With PBEsol, we obtain for rock-salt TiN (+1.6% uniaxial strain parallel to [111]) a lowest optical phonon at the zone centre (negative if imaginary) of 523.1 cm⁻¹, a resistivity from phonons at 300 K (in the basal plane) of 14.57 μΩ cm, a resistivity from phonons at 300 K (along c) of 15.28 μΩ cm, an electron-phonon coupling constant λ of 0.685 and an electrons' mean free path at 300 K of 4.189 nm. In experiments on unstrained TiN (Fm-3m), the resistivity is 21.7 μΩ cm (bulk) and the resistivity is 25 μΩ cm (bulk).